DFT results

Al<sub>2</sub>CoCu in Fm-3m, cubic, substitutional Zn impurity at the Cu site (ZnCu), on 1 of 8 sublattice sites | SevenNet-l3i5 (machine-learned potential) | substitution energy E<sub>sub</sub> 0.6 eV
BiHfMg in I4/mmm, tetragonal, substitutional Ti impurity at the Hf site (TiHf), on 1 of 10 sublattice sites | DFT (r2SCAN) | substitution energy E<sub>sub</sub> 0.0 eV
USbTe in P4/nmm, Br substituting for Te, 1 in 8 | PET-OMat-S (machine-learned potential) | substitution energy E<sub>sub</sub> -0.1 eV
Al<sub>2</sub>Cu<sub>2</sub>Zn in P2/c, monoclinic, substitutional Ga impurity at the Zn site (GaZn), on 1 of 6 sublattice sites | DFT (r2SCAN) | substitution energy E<sub>sub</sub> -0.1 eV
EuRu$_2$P$_2$ in I4/mmm, no. 139, osmium on the ruthenium site (Os$_{Ru}$), 1 in 10 | hybrid DFT (HSE06) (remark: doubtful: it includes the strain energy of another functional's geometry) | substitution energy E<sub>sub</sub> 0.8 eV
fluorite-type PtSn<sub>2</sub> in Fm-3m, cubic, substitutional Cd impurity at the Pt site (CdPt), on 1 of 8 sublattice sites | DFT (PBEsol) (remark: doubtful) | substitution energy E<sub>sub</sub> 2.2 eV
AlCu<sub>3</sub>Ti<sub>2</sub> in P6<sub>3</sub>/mmc, hexagonal, substitutional Ga impurity at the Al site (GaAl), on 1 of 6 sublattice sites | AM05 (remark: doubtful: it includes the strain energy of another functional's geometry) | substitution energy E<sub>sub</sub> -0.1 eV
At<sub>4</sub>Ta in C2/m, monoclinic, substitutional S impurity at the At site (SAt) (site 3 of 3), on 1 of 24 sublattice sites | r²SCAN+D3(BJ)-ATM | substitution energy E<sub>sub</sub> 0.1 eV
CCr<sub>2</sub>Ga MAX phase, substitutional Ge impurity at the C site (GeC), on 1 of 8 sublattice sites | MACE-MPA-0 (machine-learned potential) | substitution energy E<sub>sub</sub> 3.6 eV
Ag3Cu3Al in R3m, In substituting for Ag (site 3 of 3), 1 in 12 | PET-OMat-S (machine-learned potential) | substitution energy E<sub>sub</sub> -0.2 eV
Ca<sub>3</sub>OSi in Imma, orthorhombic, substitutional Se impurity at the Si site (SeSi), on 1 of 6 sublattice sites | r²SCAN+rVV10+SOC | substitution energy E<sub>sub</sub> -0.7 eV
LaP<sub>2</sub>Pd<sub>4</sub> in P4<sub>2</sub>/mnm, tetragonal, substitutional C impurity at the P site (CP), on 1 of 8 sublattice sites | DFT (r2SCAN) | substitution energy E<sub>sub</sub> 3.9 eV
pyrochlore O<sub>7</sub>V<sub>2</sub>Y<sub>2</sub>, substitutional Bi impurity at the Y site (Bi<sub>Y</sub>), on 1 of 8 sublattice sites | hybrid DFT (HSE06) (remark: doubtful: it includes the strain energy of another functional's geometry) | substitution energy E<sub>sub</sub> 7.2 eV
Al<sub>4</sub>O<sub>7</sub>Sr in C2/c, monoclinic, substitutional Na impurity at the Sr site (NaSr), on 1 of 4 sublattice sites | WC (remark: doubtful: it includes the strain energy of another functional's geometry) | substitution energy E<sub>sub</sub> 5.5 eV
Pd<sub>3</sub>Se<sub>4</sub> in R-3m, rhombohedral, substitutional S impurity at the Se site (SSe) (site 1 of 2), on 1 of 16 sublattice sites | HSE06+D3(BJ) | substitution energy E<sub>sub</sub> 0.1 eV
O<sub>3</sub>SrZn<sub>2</sub> in Immm, orthorhombic, substitutional Hg impurity at the Zn site (HgZn), on 1 of 18 sublattice sites | hybrid DFT (HSE06) | substitution energy E<sub>sub</sub> 3.4 eV